Simulation summary

thermal ALD of HfSi on Si-terminated HfSi(210) (axes b < c < a) from Hf(CH3O)(MeCp)2(CH3), then SiH3CH3, doses: 10 Pa for 2 s then 100 Pa for 10 s, with 5 s purges; a mean-field microkinetic model on r2SCAN+rVV10//rev-vdW-DF2 (worse than guessing on published processes) (remark: this model missed its lab check; the model has no sink for the precursor's carbon, so any that stays limits growth; no growth of HfSi, with solid SiC favoured; that may be false, as this functional puts deposition too far uphill); net growth per cycle (GPC) of Hf at 400 °C: 0.00 atoms/nm²; net growth per cycle (GPC) of Si at 400 °C: 0.00 atoms/nm²
thermal ALD of HfN on Hf/N-terminated HfN(100) from HfCl4, then NH3, then H2, doses: 10 Pa for 2 s then 100 Pa for 10 s then 100 Pa for 10 s, with 5 s purges; a mean-field microkinetic model on r2SCAN+rVV10//rev-vdW-DF2 (worse than guessing on published processes) (remark: this model missed its lab check; the model lacks some of a nitride's states, so a lack of growth may be false; no growth of HfN; that may be false, as this functional puts deposition too far uphill); net growth per cycle (GPC) of Hf at 400 °C: 0.00 atoms/nm²; net growth per cycle (GPC) of N at 400 °C: 0.00 atoms/nm²